DFT results

- palladium diselenide (PdSe2) [Pa-3, no. 205]: r²SCAN+D3(BJ) near-Fermi-level density of states (DOS, window half-width ≈ 0.4 eV) 0.535 states/eV per atom, Hill-averaged shear modulus G_H 18.40 GPa, Young's modulus (Voigt–Reuss–Hill average) 51.92 GPa, ΔE vs. 1T structure 24.43 meV atom⁻¹, Poisson's ratio from the Hill-averaged bulk and shear moduli 0.411, speed of sound (longitudinal, polycrystalline) 4.064 km/s
- Ga5AlN2P4 [P3m1, no. 156]: r²SCAN density ρ 4.239 g/cm³, nearest-neighbor distance averaged over all atoms 2.165 angstrom, lattice parameter a 3.650 angstrom, lattice parameter c 17.91 angstrom, average nearest-neighbor distance at the 4-coordinate P site 2.302 angstrom
- CoPd2PtTe6 [R-3, no. 148], at 1 GPa: HSE12s computed energy band gap 0.0 eV
- Mo2IrNiSi2 [F-43m]: r²SCAN formation enthalpy -0.1 eV/atom
- CaWO4 [I41/a]: GGA-PBEsol computed energy band gap 4.0 eV
- Sc2BiSbS6 [Cm]: r²SCAN+D3(BJ) average volume per atom 23 Å³ per atom
- Hf3S5Te [P3m1, no. 156], +1.2% biaxial strain parallel to (0001): BEEF-vdW average volume per atom 26 Å³ per atom
- YRhZn4 [F-43m, no. 216]: WC electron band mass 0.83 m0
- CsTaI6 [C2/m, no. 12]: r²SCAN electron band mass 1.14 m0
- ordered Si0.5Ge0.4Sn0.1 [Imm2, no. 44]: SCAN (remark: doubtful: it includes the strain energy of another functional's geometry) formation enthalpy 0.1 eV/atom
- CaFeNiSi2 [C2, no. 5]: HSE computed energy band gap 0.0 eV
- Co3Cu2Ni [C2/m, no. 12]: SOGGA11 magnetic moment 0.8 μB/atom
- Sn2CdHgSe4 [P2/m, no. 10], at the lattice parameters of Sn2CdHgS4: r²SCAN nearest-neighbor distance averaged over all atoms 2.887 angstrom, average nearest-neighbor distance at the 3-coordinate Se site 2.677 angstrom
- NaAg3HfS4 [P-43m]: DD-r²SCANH computed energy band gap 3.0 eV
- Ti3Ru2Ir [I4/mmm, no. 139], ordered, space group I4/mmm, 56% unlike pairs: rSCAN (remark: doubtful: it includes the strain energy of another functional's geometry) total-energy difference E − E(ordered P4/mmm) -4.943 meV atom⁻¹
- Cd3Ag2Zn [Cmmm]: r²SCAN computed energy band gap 0.0 eV
- Mg2Ti4CN [P-3m1, no. 164]: PET-OMAD-S (machine-learned potential) single-crystal elastic constant C44 39.15 GPa, Poisson's ratio from the Hill-averaged bulk and shear moduli 0.240, speed of sound (longitudinal, polycrystalline) 6.761 km/s, transverse acoustic velocity v_T in polycrystalline form 3.952 km/s, θ_D^el 533.8 K
- BaSrCaFeS6 [P42/mmc, no. 131]: HISS computed energy band gap 0.0 eV
- V4N [Pm-3m, no. 221]: PBEsol+DMFT maximum dynamically screened moment of a d shell in the paramagnetic state 0.436 μB, largest instantaneous d-shell magnetic moment 2.010 μB, quasiparticle mass renormalization 1.393
- Rb2SrZn2S4 [C2/m, no. 12]: GGA-PBEsol average nearest-neighbor distance at the 14-coordinate Rb site 3.668 angstrom
- CoPdSi [P4/nmm, no. 129]: r²SCAN average volume per atom 13 Å³ per atom
- In3Se2S [P3m1], at 3 GPa: HSE06+D3(BJ) computed lowest direct band-gap energy E_dir 1.454 eV
- HfTiNbSn [P4mm, no. 99], -0.8% biaxial strain parallel to (001): HSE average volume per atom 19 Å³ per atom
- Ni3PdPt4Pb4 [Cm, no. 8]: SevenNet-l3i5 (machine-learned potential) bulk modulus K 124 GPa
- BaCuAsF [P4/nmm, no. 129]: r²SCAN+D3(BJ)-ATM near-Fermi-level density of states (DOS, window half-width ≈ 0.2 eV) 0.341 states/eV per atom
- Hf2TaV3C4 [P-3m1, no. 164]: mBEEF near-Fermi-level density of states (DOS, window half-width ≈ 0.2 eV) 0.430 states/eV per atom, spin polarisation near the Fermi level 29.33 %, maximum site-projected spin moment 1.360 μB
- La2GaO2 [I4/mmm]: MACE-MPA-0 (machine-learned potential) single-crystal elastic constant C44 14.23 GPa, Poisson's ratio from the Hill-averaged bulk and shear moduli 0.290, speed of sound (longitudinal, polycrystalline) 3.814 km/s, transverse acoustic velocity v_T in polycrystalline form 2.073 km/s, θ_D^el 243.2 K
- C18H12P4 [P-1, no. 2]: r²SCAN+D4+SOC (remark: doubtful) m_h* (harmonic average over directions) 2.716 m0
- Fe14AlSi [Cmmm, no. 65]: r²SCAN (remark: doubtful) formation enthalpy -0.1 eV/atom
- SrC4O4 [I41/amd]: MACE-MPA-0 (machine-learned potential) formation enthalpy -1.3 eV/atom
- calcite-type indium borate, [1-100] axis strained uniaxially by -2%: HSE06@PBE computed lowest direct band-gap energy E_dir 5.174 eV
- B4BiAsSb2 [Amm2, no. 38], ε_biax = +1.6% in the (001) plane, all other strains zero: GW (G0W0@HSE06) strong optical absorption onset E_onset at 10 μm⁻¹ 2.983 eV, reflectivity at 589 nm 32.03 %, index of refraction at 589 nm 3.606, extinction coefficient at 589 nm 0.073, index of refraction at 193 nm 2.171, extinction coefficient at 193 nm 3.162